DFT results

When one H2O molecule in amorphous-phase ZrSiO4 (at one cell's lowest site, centred 2.39 Å from the nearest atom of the undisturbed glass, closest contact H to O 2.00 Å) is calculated with r2SCAN on r2SCAN+rVV10 geometries (remark: not checked against measurements; a learned potential made the glass; bonds of the glass change; for the intact gas, which may also react with the glass), the solution energy (from the free gas, negative if bound) is -0.87 eV.
When a bilayer of SnSSe (Se-Sn-S from the bottom) on SnSSe (S-Sn-Se from the bottom) sliding from AbC AbC to AbC BcA stacking (sites lettered from the bottom, anions in capitals) is calculated with rev-vdW-DF2 (remark: not checked against measurements; sensitive to the choice of valence shells), the interlayer binding energy (in AbC AbC stacking) is 18.16 meV/Å², the sliding barrier (out of AbC AbC stacking) is 29.70 meV per unit cell, the sliding barrier per area (out of AbC AbC stacking) is 2.428 meV/Å², the sliding barrier (out of AbC BcA stacking) is 7.25 meV per unit cell and the peak interlayer shear stress (out of AbC AbC stacking) is 458 MPa.
We ran PBEsol ΔSCF on r2SCAN+rVV10 geometries on a C atom (in C9H17N2Zr; bonded to 3 H and N; one of 4 alike) of reacted ZrCp(NMe2)3 (split into C9H17N2Zr (on Si and Ti) and C2H6N (on Ti)) on bare C54-TiSi2(001) (coverage 0.64 per nm²) (remark: its lab check passed, but had no case like this; the thin slab distorts; the surface is metastable, as it has a lower form; other products may be lower) and found that its core-level C 1s binding energy (from the Fermi level, calibrated to one measured line) is 285.46 eV.
When an ordered monolayer of the amine C8H19N (R-NH2 → RNH2*, R = octyl) on pristine ZrN(100) (4.77 molecules per nm², 1 per cell) is calculated with r2SCAN+rVV10 on rev-vdW-DF2 geometries (remark: not checked against measurements), the reaction energy per molecule (from the uncoated surface and the gas, negative if favourable) is -1.59 eV and the work function of the uncoated surface is 2.28 eV.
When the complex formed by hydrogen in an interstitial position and zinc substituting for aluminum in sapphire (Al2O3) (net spin 0 μB at charge 0 and 1 μB at charge -1, in a metastable form at charge 0) is calculated with DD-r2SCAN (remark: one charge is never the lowest (negative U); such values missed their lab check), the relaxation energy (charge 0, from the geometry of charge -1) is 4.51 eV.
We ran r2SCAN+rVV10 on a 6-atom Fe cluster on bare GaAs(110) (unreacted with the surface) (remark: this method missed its lab check; a larger cell may hold a lower, longer shape; rests on an intact structure that is metastable against reacting with the surface; the flat form may be barely stable, or a saddle; its magnetic state differs between methods; the flat form isn't level) and found that its energy of the heaped or upright form less the flat-lying form is -1.23 eV.
When an In atom (with a share of the trapped electrons; neighbours O at 2.27, 2.31 and 2.37 Å; nearest metal Zn at 3.00 Å; 2.82 Å from the defect) at interstitial H (charge -1; as a hydroxyl; nearest metals Ga at 2.3 Å, Zn at 2.4 Å, Zn at 2.5 Å, Zn at 2.6 Å and In at 2.6 Å) in a-InGaZnO4 (cooling rate 3 K/ps) is calculated with HSE06 ΔSCF on r2SCAN geometries (remark: not checked against measurements; a learned potential made the glass; it may ionize in a larger cell; metals trap two of the electrons, and in HSE06 such forms are almost never as stable as charge +1; without the cell's charged background, about 0.2 eV higher per unit of positive charge), the core-level In 3d binding-energy shift (relative to its element's mean in the defect-free film) is -0.97 eV.
When the band of the symmetric Ir-N stretch of N bonded to two C and two Ir (mixed with the skeletal bend at Si bonded to three C and Ir; one mode per cell) at the reacting site before the step SiMe3* → SiMe2* + Me* (earlier: SiMe3(NMe2) dissociates at its bond to NMe2) on pristine Ir(111) (1.0 nm² cell) is calculated with r2SCAN+rVV10, the mean length of the stretching bonds is 2.128 Å, the Cartesian force constant between the bond's two atoms (along the bond) is 5.2 eV/Å² and the share of the named motion in the band is 26 %.
When interstitial Re in Ti3SiC2 (P63/mmc) is calculated with PBEsol on r2SCAN geometries (remark: not checked against measurements), the solution energy (against bulk Re) is 1.93 eV.
We ran rev-vdW-DF2 on the band of the bend of CH bonded to two C (mixed with the C-C stretch of CH bonded to two C; the 4th highest in wavenumber of 9 such; one mode per cell) at the reacting site after the step Si-H* + SiPh(OMe)3 → Si-SiPh(OMe)2* + MeOH on H-passivated Si(100)-2×1 surface made up of H–Si–Si–H dimers (1.2 nm² cell) (remark: not checked against measurements; the product may have lower forms) and found that its infrared intensity (per cell, field normal to the surface) is 2.1 km/mol.
When HF2⁻ attack in water that cleaves the Ge–O bond of Ge(OH)3-OSiH3 (a molecular model of SiGe oxide) (2 further explicit waters, etchant at 1 mol/L, associative path) is calculated with LC-ωPBE-D3(BJ)/SMD//B3LYP-D4 (remark: this method missed its lab check; the change with temperature is unreliable), the log10 of the Eyring rate per bond in s⁻¹ (80 °C, 1 mol/L of etchant) is 4.9.
We ran RPBE//rev-vdW-DF2 on the reaction NH2* → NH* + H* on Ru/Si-terminated CsCl-type RuSi(110) precovered with 14.4 Si per nm² (0.97 nm² cell) (remark: not checked against measurements; the surface itself rearranges) and found that its reaction energy (each species adsorbed separately) is -0.09 eV.
We ran LAK on r2SCAN geometries on a Zn atom (neighbours O at 1.92, 2.01 and 2.02 Å; H at 1.74 Å; nearest metal Zn at 2.60 Å; 1.74 Å from the defect) at an O vacancy holding one H (charge -1; as H on metal; the missing O was bonded to 1 Ga and 3 Zn; nearest metals Zn at 1.3 Å, Ga at 1.7 Å, Zn at 2.0 Å, Zn at 2.1 Å and Zn at 3.2 Å) in amorphous Ga-Zn oxide (Ga:Zn = 1:2) (remark: such values missed their lab check; a learned potential made the glass; it may ionize in a larger cell; metals trap two of the electrons, and in HSE06 such forms are almost never as stable as charge +1) and found that its quadrupole coupling C_Q of ⁶⁷Zn is -17.9 MHz and its field-gradient asymmetry η is 0.89.
We ran DD-PBE0 on HSE06 geometries on Mg on Al's site next to a vacancy of N in wurtzite AlN (P63mc) (charge -1, spin 1/2, about Cs symmetry, nucleus: Al with 3 N at 1.90 Å, with the most spin) and found that its net spin on the atom (in its Voronoi cell) is 0.275 electrons.
When the band of the Si-O stretch of OH bonded to Si (mixed with the bend of OH bonded to Si; motion of the slab's own bonds; the lower in wavenumber of 2 such; one mode per cell) at the reacting site after the step O-SiMe3* + SiH2Cl2 → O-SiH2Cl* + SiMe3Cl (earlier: SiMe3(NMe2) binds at O-H and loses NMe2 as HNMe2) on hydroxylated α-cristobalite SiO2(101) (single silanols, 4.9 OH/nm²) (1.6 nm² cell) is calculated with rev-vdW-DF2 (remark: the product may have lower forms), the mean length of the stretching bonds is 1.642 Å.
We ran GGA-PBEsol on a single additional Si atom in trigonal Ni2Al3 (P-3m1, trigonal) (having taken the site of one Al, which it pushed off) (remark: not checked against measurements) and found that its formation energy relative to that of Si's most stable site (extreme Ni-rich limit, where a native defect costs no energy) is 0.97 eV, its formation energy relative to that of Si's most stable site (extreme Al-rich limit, where a native defect costs no energy) is 0.39 eV and its formation energy relative to that of Si's most stable site (chemical potentials midway between their two extremes) is 0.66 eV.